At the scalar-relativistic LDA level, an isolated Li⁰–Mg⁰ atom pair (head-on impact, CM-frame energies, lowest electronic state obtained) (remark: not checked against measurements) shows a minimum internuclear distance at a collision energy of 1000 eV of 0.189 angstrom and a minimum internuclear distance at a collision energy of 3000 eV of 0.0979 angstrom. According to scalar-relativistic ωB97M-V, an isolated F⁰–Cr⁰ atom pair (head-on impact, CM-frame energies, lowest electronic state obtained) (remark: not checked against measurements) has a minimum internuclear distance at a collision energy of 1 eV of 1.325 angstrom, a minimum internuclear distance at a collision energy of 3 eV of 1.279 angstrom, a minimum internuclear distance at a collision energy of 10 eV of 1.168 angstrom, a minimum internuclear distance at a collision energy of 30 eV of 0.990 angstrom, a minimum internuclear distance at a collision energy of 100 eV of 0.754 angstrom and a minimum internuclear distance at a collision energy of 300 eV of 0.566 angstrom.